First-principles data

Tl3La2TbS6 (C2/m) by r²SCAN+rVV10 (remark: 4f levels left out) => calculated minimum vertical gap between the valence and conduction bands 2.27 eV, calculated energy gap including spin-orbit interaction 1.95 eV, calculated direct gap E_g,dir with spin-orbit coupling included 2.19 eV
NaBa2ReO6 (Fm-3m) by hybrid DFT (HSE06) => calculated minimum vertical gap between the valence and conduction bands 3.35 eV, calculated energy gap including spin-orbit interaction 3.28 eV, calculated direct gap E_g,dir with spin-orbit coupling included 3.33 eV
CsRbSiSe2S (C2/m) by hybrid DFT (HSE06) => calculated minimum vertical gap between the valence and conduction bands 3.56 eV, calculated energy gap including spin-orbit interaction 3.50 eV
Cs2TiCl2F4 (C2/m) by r²SCAN+rVV10 => calculated minimum vertical gap between the valence and conduction bands 3.70 eV
C19H18ClNO (P-1) by r²SCAN+rVV10 => calculated minimum vertical gap between the valence and conduction bands 2.95 eV
RbHg2F5 (Cmcm) by DFT (r2SCAN) => calculated minimum vertical gap between the valence and conduction bands 1.95 eV, calculated energy gap including spin-orbit interaction 1.72 eV
CuTeF6 (C2/c) by DFT (r2SCAN) => calculated minimum vertical gap between the valence and conduction bands 0.84 eV, calculated energy gap including spin-orbit interaction 0.65 eV
K2NiPuO6 (I4/mmm) by r²SCAN+U => calculated minimum vertical gap between the valence and conduction bands 0.23 eV, calculated energy gap including spin-orbit interaction 0.17 eV
LiAg2RuF8 (P2/m) by hybrid DFT (HSE06) => calculated minimum vertical gap between the valence and conduction bands 0.19 eV
CdSb2 (I4122) by hybrid DFT (HSE06) => calculated minimum vertical gap between the valence and conduction bands 0.75 eV, calculated energy gap including spin-orbit interaction 0.33 eV, calculated direct gap E_g,dir with spin-orbit coupling included 0.62 eV
ordered Rb0.8K0.2H (Immm) by hybrid DFT (HSE06) => calculated minimum vertical gap between the valence and conduction bands 3.97 eV, calculated energy gap including spin-orbit interaction 3.97 eV
Ba3AsN (P63/mmc) by hybrid DFT (HSE06) => calculated minimum vertical gap between the valence and conduction bands 1.46 eV, calculated energy gap including spin-orbit interaction 1.42 eV
PdTeICl (P-1) by r²SCAN+rVV10 => calculated minimum vertical gap between the valence and conduction bands 0.89 eV, calculated energy gap including spin-orbit interaction 0.60 eV
Ba4NpN5 (I4) by hybrid DFT (HSE06) => calculated minimum vertical gap between the valence and conduction bands 1.95 eV, calculated energy gap including spin-orbit interaction 1.46 eV, calculated direct gap E_g,dir with spin-orbit coupling included 1.75 eV
Cs2NiP2 (Cmcm) by hybrid DFT (HSE06) => calculated minimum vertical gap between the valence and conduction bands 1.94 eV, calculated energy gap including spin-orbit interaction 1.59 eV
Rb2AcSbTe4 (P2/m) by r²SCAN+rVV10 => calculated minimum vertical gap between the valence and conduction bands 1.60 eV, calculated energy gap including spin-orbit interaction 1.21 eV